DFT results

Task: estimate the HSE06 ΔSCF on r2SCAN+rVV10 geometries result for an O atom (bonded to 2 H, and to Hf of the surface; donating an H bond to O) of intact adsorbed H2O on F-terminated monoclinic HfO₂(001) (7.6 bridging F/nm²) (coverage 0.95 per nm²) (remark: its lab check passed, but had no case like this; one of several forms of this termination; the surface is metastable, as it has a lower form).
Answer: BE(O 1s) relative to E_vac of the surface prior to adsorption (single-line experimental calibration) 540.09 eV and O 1s core-level shift with respect to the substrate line 3.61 eV

Q: What does PBEsol ΔSCF on r2SCAN+rVV10 geometries give for an O atom (in C3H9O4Si; bonded to C and Si; accepting an H bond from O) of the adsorbed product of the step O-SiMe2(OMe)* + O3 → O-SiMe(OMe)(OOOMe)* (earlier: SiMe2(OMe)2 binds at O-H and loses OMe as MeOH) on hydroxylated α-cristobalite SiO₂(101) (single silanols, 4.9 OH/nm²) (coverage 0.61 per nm²) (remark: its lab check passed, but had no case like this; the product may have lower forms)?
A: The BE(O 1s) relative to E_vac of the surface prior to adsorption (single-line experimental calibration) is 538.61 eV and the O 1s core-level shift with respect to the substrate line is 0.66 eV.